We ran HSE06 on N_O–V_O in hexagonal GeO₂ (in the lowest-energy configuration along its migration path) (remark: a rival form or path lies close; depends on the cell's size; not checked against measurements) and found that its P_min (q = -1, EF at VBM), lowest principal value of the elastic dipole tensor Pij (P > 0 for expansion) is -7.0 eV, its P2 (principal elastic dipole components ordered P1 ≤ P2 ≤ P3, positive = expansive), q = -1, EF = E_VBM is -3.0 eV and its P1 in the -1 charge state for EF = Ev (elastic dipole principal values ordered P1 ≥ P2 ≥ P3, positive for dilatation of the crystal) is 0.2 eV. When atomic Cl adsorbed on α-cristobalite SiO2(101) with 2.4 OSiMe3 and 2.4 OH per nm² (coverage 0.61 per nm², reacted: on 1 Si, CH3 came loose from the slab, and in the surface 1 Si-C bond opened) is calculated with ωB97M-V//r2SCAN+rVV10 (remark: not checked against measurements; one of several forms of this termination; other products may be lower), the reaction energy for chemisorption from the gas, with reaction at the surface (negative = exothermic) is -1.20 eV. We ran HSE06 ΔSCF on r2SCAN+rVV10 geometries on a surface Si atom (bonded to O and 2 Si, and to F of the adsorbate; 1.5 Å below the adsorbate-free surface's top heavy atom) beside reacted XeF2 (split into Xe (with no bond to the surface) and 2 × F (on Si)) on dimerized Si(100) (2×1) fully covered by OH/H pairs, one per dimer, with the OH groups in line along one side of the row (surface coverage 0.85 nm⁻²) (remark: its lab check passed, but had no case like this; other products may be lower) and found that its BE(Si 2p3/2) relative to E_vac of the surface prior to adsorption (single-line experimental calibration) is 105.74 eV and its Si 2p3/2 BE shift from the substrate signal is 2.06 eV. When a self-supporting film (orientation (010), thickness 1.09 nm) of TiSi in No. 62 (number of atomic layers N = 6) is calculated with RPBE on rescaled r2SCAN geometries (remark: not checked against measurements), the E − E_bulk per atom at 0 K is 0.300 eV atom⁻¹ and the excess energy per unit nominal surface area at 0 K is 1.74 J m⁻². We ran rev-vdW-DF2 on SiF adsorbed on Si-terminated IrSi(011) (axes b < a < c) (remark: this method missed its lab check) and found that its formation energy referenced to gas-phase HF, SiH₄ and H₂ is -2.17 eV. We ran rev-vdW-DF2 on Ti(cyclo[CCHCHCHCH]) adsorbed on Si-terminated C54-TiSi2(111) precovered with 2.2 Ti(Cp) per nm² (1.82 nm² cell) (remark: this method missed its lab check on clean surfaces; the clean surface's cell may differ in width) and found that its weakening of adsorption relative to the clean surface (positive if weaker) is 0.76 eV. We ran PBE0-D3(BJ)//ωB97X-D3(BJ) on ion-pair production in the gas phase (e + CF₃OH → H⁺ + CF₃O⁻ + e) (parent molecule: trifluoromethanol) (remark: not checked against measurements) and found that its thermochemical reaction threshold ΔE(0 K) is 14.18 eV. We ran RPBE//rev-vdW-DF2 on cyclo[CH(SiCl)CHCHCHCH]/CsCl-type RuSi(110) (Ru/Si termination) (remark: the same calculation in rev-vdW-DF2 missed its lab check) and found that its ΔE_form (ref. HCl(g), SiH₄(g), CH₄(g), H₂(g)) is 5.43 eV. When a Cl atom (bonded to Si, and to Ru of the surface) of intact adsorbed SiMe2Cl2 on Ru(0001)-(2×2) with 0.25 ML of O in hcp sites (surface coverage 0.99 nm⁻²) is calculated with PBEsol ΔSCF on r2SCAN+rVV10 geometries (remark: its lab check passed, but had no case like this; at best metastable, as a reacted form is lower), the Cl 2p3/2 binding energy (referenced to the Fermi level, calibrated to one measured line) is 199.62 eV. When an O vacancy near the interface of amorphous Al2O3 on β-Ga2O3(-201) (3.3 Å into the β-Ga2O3 from interface 1, total charge +1, reaction: H in the O vacancy → the vacancy + H on a nearby anion) is calculated with HISS + transition-state theory with a kT/h prefactor (remark: one path at one site in one model; not checked against measurements), the lg(kf/s⁻¹), ZPE-corrected, at 125 °C is -20.7 and the lg(kf/s⁻¹), ZPE-corrected, at 400 °C is -6.7. We ran r2SCAN-D4//ωB97X-D3(BJ) on gaseous RhH(chd) (name: (1,3-cyclohexadiene)hydridorhodium) (remark: not checked against measurements) and found that its first vertical ionization energy is 7.33 eV, its AIE (cation rearranges) is 6.65 eV, its EA_v is 0.49 eV, its adiabatic electron affinity Eea is 0.80 eV and its anion VDE is 0.96 eV. When gaseous PO2F (name: fluorodioxophosphorus) is calculated with ωB97M-V//ωB97X-D3(BJ) (remark: not checked against measurements), the first vertical ionization energy is 13.12 eV, the adiabatic ionization energy is 12.72 eV, the EA_v is 0.59 eV, the adiabatic electron affinity Eea is 1.91 eV and the anion VDE is 3.21 eV. When an O atom (bonded to 1 In, 1 Ga and 2 Zn; 3.04 Å from the defect) at an O vacancy holding one H (charge -1; as H on metal; the missing O was bonded to 1 In, 1 Ga and 1 Zn; nearest metals In at 1.9 Å, Ga at 2.1 Å, Zn at 2.1 Å, Ga at 2.8 Å and Ga at 3.2 Å) in a-InGaZnO₄ is calculated with HSE06 on r2SCAN geometries (remark: such values missed their lab check; a learned potential made the glass; it may ionize in a larger cell; metals trap two of the electrons, and in HSE06 such forms are almost never as stable as charge +1), the C_Q (e²qQ/h) of ¹⁷O is -3.27 MHz. We ran PBEsol ΔSCF on r2SCAN+rVV10 geometries on a surface W atom (bonded to 10 W, and to Hf of the adsorbate; level with the adsorbate-free surface's top heavy atom) beside the adsorbed product of the step HfCl4 → HfCl3* + Cl* on bare W(110) surface (surface coverage 0.88 nm⁻²) (remark: its lab check passed, but had no case like this; the product may have lower forms) and found that its W 4f7/2 binding energy (referenced to the Fermi level, calibrated to one measured line) is 30.91 eV and its W 4f7/2 BE shift from the substrate signal is -0.48 eV. When stepped Mo(321) with one Mo atom at a depth of 2.3 Å replaced by B (boron relaxes away from the ideal site) is calculated with rev-vdW-DF2, the height of B relative to the top atomic plane of the clean surface is -3.14 angstrom, the Δr(B) relative to the lattice site is 0.93 angstrom, the nearest-neighbor B–Mo distance is 2.13 angstrom, the net Bader charge of B is -0.75 e and the maximum relaxation distance of any host atom is 1.17 angstrom. We ran r2SCAN on GaN (P63mc) with Be on 1.39% of the Ga sites (6.1×10²⁰ cm⁻³) (periodic array of neutral dopants, at the undoped r2SCAN lattice, no spin-orbit coupling) (remark: the same calculation in HSE06 missed its lab check) and found that its optical bandgap increase with EF lowered rigidly in the undoped host bands to give the same hole count is 0.171 eV, its hole optical mass from rigid-band filling of the pure host to the same carrier concentration is 1.48 m0 and its rigid-band unscreened plasma energy of the pristine host at equal hole density is 0.755 eV.